Simulation summary

BeMgCd2Te3Se (Cm) by PBEsol+D3 (remark: doubtful: it includes the strain energy of another functional's geometry) => energy of mixing from BeMgCd2Te4 and BeMgCd2Se4 in the P-42m structure 14.36 meV/atom